DFT results

Crystal & Space group & System & Theory & Remark & Result & experiment \\
\hline
NbWMoS6 & P3m1 & - & r2SCAN+D3(BJ) & - & lattice constant a 3.224 Å; lattice constant c 18.24 Å; crystallographic density D_x 5.714 g/cc; mean distance to the closest neighbouring atom 2.425 Å; shortest S nearest-neighbour distance 2.412 Å; longest S–neighbour distance in the first coordination sphere 2.447 Å & - \\
orthorhombic Cd2Mg2RbKCs2Sb4 & Fmm2 & -1.2% [100] uniaxial strain & DFT-HSE06 & - & lattice constant a 9.640 Å; length of lattice vector b 9.774 Å; lattice constant c 18.01 Å; crystallographic density D_x 4.504 g/cc; mean distance to the closest neighbouring atom 3.196 Å; shortest Rb nearest-neighbour distance 3.685 Å & - \\
CaLaAuSSe2 & Cmcm & at 6 GPa & DFT-r2SCAN & - & lattice constant a 4.023 Å; length of lattice vector b 12.99 Å; lattice constant c 10.48 Å; crystallographic density D_x 6.864 g/cc; mean distance to the closest neighbouring atom 2.657 Å; shortest Au nearest-neighbour distance 2.543 Å & - \\
orthorhombic AlGaSe3 & Cmc21 & +2% [001] uniaxial strain & r2SCAN+D3(BJ) & - & lattice constant a 3.767 Å; length of lattice vector b 19.72 Å; lattice constant c 6.349 Å; crystallographic density D_x 4.699 g/cc; mean distance to the closest neighbouring atom 2.417 Å; shortest Se nearest-neighbour distance 2.379 Å & - \\
triclinic C16Co2F24Se8 & P-1 & - & r2SCAN+rVV10 & doubtful & lattice constant a 8.005 Å; lattice constant c 9.815 Å & - \\
orthorhombic Sr2Si3 & Cmcm & - & DFT-r2SCAN & - & lattice constant a 4.773 Å; length of lattice vector b 25.68 Å; lattice constant c 4.015 Å; crystallographic density D_x 3.502 g/cc; mean distance to the closest neighbouring atom 2.746 Å; shortest Si nearest-neighbour distance 2.347 Å & Sr2Si3 (phase not stated): density = 3.197 g/cm³ (X-ray) \\
RuO2 & P42/mnm & - & DFT-r2SCAN & - & lattice constant a 4.483 Å; lattice constant c 3.113 Å; crystallographic density D_x 7.064 g/cc; mean distance to the closest neighbouring atom 1.936 Å & a = 4.49, c = 3.11 Å (tetragonal), density = 7.05 g/cm³ (tetragonal, 298 K) \\
orthorhombic Au5Mn & Pmmn & -2.4% equibiaxial strain in (100) & DFT-PBEsol & - & lattice constant a 4.046 Å; length of lattice vector b 8.556 Å; lattice constant c 5.703 Å; crystallographic density D_x 17.49 g/cc; mean distance to the closest neighbouring atom 2.802 Å; shortest Mn nearest-neighbour distance 2.829 Å & - \\
ErOF & R-3m & -1% biaxial strain in the (0001) plane & DFT-PBEsol & - & lattice constant a 3.723 Å; lattice constant c 18.96 Å; crystallographic density D_x 8.852 g/cc; mean distance to the closest neighbouring atom 2.279 Å; shortest O nearest-neighbour distance 2.224 Å; longest O–neighbour distance in the first coordination sphere 2.253 Å & unstrained ErOF (phase not stated): density = 8.65 g/cm³; unstrained ErOF (rhombohedral, R-3m): a = 3.782, c = 18.81 Å (hexagonal axes) \\
Sn9Si7 & P3m1 & - & DFT-r2SCAN & - & lattice constant a 4.275 Å; lattice constant c 28.39 Å; crystallographic density D_x 4.675 g/cc; mean distance to the closest neighbouring atom 2.582 Å; shortest Sn nearest-neighbour distance 2.580 Å; longest Sn–neighbour distance in the first coordination sphere 2.829 Å & - \\
V4Cr & R-3m & -2% uniaxial strain along [0001] & DFT-r2SCAN & - & lattice constant a 4.196 Å; lattice constant c 12.58 Å; crystallographic density D_x 6.644 g/cc; mean distance to the closest neighbouring atom 2.484 Å; shortest V nearest-neighbour distance 2.440 Å; longest V–neighbour distance in the first coordination sphere 2.927 Å & - \\
rhombohedral Ga2MnPb2O6 & R-3m & external pressure of 5 GPa & DFT-r2SCAN & - & lattice constant a 5.759 Å; lattice constant c 15.44 Å; crystallographic density D_x 7.916 g/cc; mean distance to the closest neighbouring atom 1.925 Å; average Pb-site bond length (9 nearest neighbors) 2.762 Å & - \\
orthorhombic Y2S3 & Fddd & +1% equibiaxial strain in (001) & DFT-r2SCAN & - & lattice constant a 8.034 Å; length of lattice vector b 11.21 Å; lattice constant c 23.46 Å; crystallographic density D_x 3.447 g/cc; mean distance to the closest neighbouring atom 2.728 Å; shortest Y nearest-neighbour distance 2.723 Å & unstrained Y2S3 (P21/m): density = 3.82 g/cm³ \\
tetragonal PtCo2W & I-4m2 & ferromagnetic (001) planes stacked antiferromagnetically & DFT-PBEsol & - & lattice constant a 3.654 Å; lattice constant c 7.554 Å; crystallographic density D_x 16.36 g/cc; mean distance to the closest neighbouring atom 2.584 Å & - \\
tetragonal Mn4MgSe2Te3 & I-4m2 & spin-paired calculation & DFT-r2SCAN & - & lattice constant a 3.978 Å; lattice constant c 28.92 Å; crystallographic density D_x 5.695 g/cc; mean distance to the closest neighbouring atom 2.405 Å & - \\
orthorhombic Mo3WS2Te6 & Imm2 & +1% equibiaxial strain in (010) & r2SCAN+rVV10 & - & lattice constant a 3.478 Å; length of lattice vector b 28.13 Å; lattice constant c 5.999 Å; crystallographic density D_x 7.364 g/cc; mean distance to the closest neighbouring atom 2.625 Å; shortest Mo nearest-neighbour distance 2.439 Å & - \\